Mg2 S3 Sr1 (P-3m1)
functional: r²SCAN+SOC
valence spin splitting: 0.00 meV
valence spin splitting coefficient α: 0.00 eV Å
conduction spin splitting: 0.00 meV
conduction spin splitting coefficient α: 0.00 eV Å

Pd1 Rh2 Sb1 (P4/mmm)
functional: DFT-r2SCAN
interband ε2 (0.5 eV): 24
interband ε2 (0.75 eV): 32
interband ε2 (1 eV): 37
interband ε2 (1.25 eV): 59
interband ε2 (1.5 eV): 58
interband ε2 (2 eV): 37

Y2HfCo9 (R-3m)
functional: DFT-r2SCAN
resistivity times mean free path along worst axis: 16.4 ×10⁻¹⁶ Ω m²
spin polarisation of current: 56 %

Ba2 Sn3 Zn6 (P-62m)
functional: DFT-r2SCAN
interband ε2 (3 eV): 18
interband ε2 (5 eV): 4.9

C1 Hf1 Ta1 (P3m1)
functional: DFT-r2SCAN
field gradient Vzz (Hf): -3.45 ×10²¹ V/m²
field gradient's asymmetry (Hf): 0.00
quadrupole coupling size (Hf): 281 MHz
highest NQR line (Hf): 60.2 MHz
field gradient Vzz (Ta): -4.02 ×10²¹ V/m²
field gradient's asymmetry (Ta): 0.00

Cr2 Ni1 Rh1 (P4/mmm)
functional: DFT-r2SCAN
bulk modulus: 170 GPa

H6 Ra1 Si1 (R-3m)
functional: DFT-r2SCAN
computed band gap: 2.3 eV

La4Ru2Pt (Cc)
functional: DFT-r2SCAN
computed band gap with spin-orbit coupling: 0.00 eV

Sr6PdBi2 (P-62m)
functional: r²SCAN+rVV10
volume: 37 Å³/atom

Ba1 O8 P2 Pd1 (C2/m)
functional: DFT-HSE06
computed band gap: 2.6 eV

LiPa2O5 (C2/c)
functional: DFT-r2SCAN
volume: 12 Å³/atom

Cl6 Cs1 K1 Pa1 (P-31c)
functional: r²SCAN+rVV10
magnetisation: 0.037 T

As2 K3 Mn1 O8 (C2/m)
functional: r²SCAN+U
computed least direct gap: 1.52 eV

Al4 Ca1 Ga2 (P42/mnm)
functional: DFT-r2SCAN
absorption of a small sphere in water (400 to 700 nm): 7.6 μm²/μm³
absorption of a small sphere in water (700 to 1350 nm): 2.3 μm²/μm³

In2 La8 Pt1 (C2/m)
functional: DFT-r2SCAN
mean Bader charge (La): 0.73 e
mean Bader charge (Pt): -2.33 e
mean Bader charge (In): -1.75 e

C4H9CaCl2N3O11 (P-1)
functional: r²SCAN+rVV10
nearest neighbours (O–H): 0.97 Å
nearest neighbours (N–H): 1.01 Å
nearest neighbours (C–H): 1.08 Å
nearest neighbours (C–O): 1.26 Å
nearest neighbours (C–N): 1.33 Å
nearest neighbours (O–Cl): 1.43 Å